formula & symmetry & theory & result \\
\hline
Y7Hf & Fm-3m & r²SCAN & Y 4d partial density of states at the Fermi level per eV per Y atom 1.00; Hf 5d partial density of states at the Fermi level per eV per Hf atom 1.44 \\
PtAu$_{2}$Sn$_{6}$ & P$\bar{3}$1m, trigonal & r²SCAN & density of states at the Fermi energy 0.39 per eV per atom \\